Calculated properties

Compound; Symmetry; Case; Functional; Remark; Result
densified amorphous SiO2; -; one He atom, at one cell's bottleneck, in a ring of 10 Si and 10 O atoms, centred 1.9 Å from the nearest atom of the undisturbed glass, closest contact He to O 2.16 Å, at the transition state; r²SCAN+rVV10; the glass is a bond-switching model; "He Bader charge -0.02 e; largest atomic displacement u_max (glass atoms only) 0.26 angstrom; strain energy of the glass network 0.14 eV"
a-HfAl2O5; -; one He atom, most stable site in a single supercell, center 2.24 Å from the nearest unperturbed host atom, shortest guest–host distance d(He–O) = 2.31 Å, static; r²SCAN+rVV10; a learned potential made the glass; "He Bader charge -0.04 e; largest atomic displacement u_max (glass atoms only) 0.15 angstrom; strain energy of the glass network 0.05 eV"
BN; No. 216; helium interstitial at a coherent twin boundary (CTB) lying on (111), rotational twin, charge state 0; DFT-r2SCAN; -; "Q_Bader(He), lowest-energy fault site -0.08 e; d_min(He–X) at the minimum-energy site in the fault, X = any neighbouring atom 1.673 angstrom; Q_Bader(He), far from the fault -0.09 e; nearest-neighbor distance of He far from the fault 1.621 angstrom; V_rel (far from the fault) 4.1 Å3"
a-ZrO2; -; one He atom, TS geometry at one supercell's bottleneck, ringed by 4 Zr and 4 O atoms and centred 0.52 Å from the nearest atom of the empty host, with a closest He–O contact of 2.23 Å; r²SCAN+rVV10; "a learned potential made the glass; bonds of the glass change"; "He Bader charge -0.04 e; largest atomic displacement u_max (glass atoms only) 1.71 angstrom; strain energy of the glass network 1.30 eV"